Simulation summary

| Crystal | Symmetry | System | Functional | γ_surf [J/m2] |
|---|---|---|---|---|
| Zr4Al(110) surface | I4/m | 14.9 Å film | MACE-MPA-0 (machine-learned potential) | 1.84 |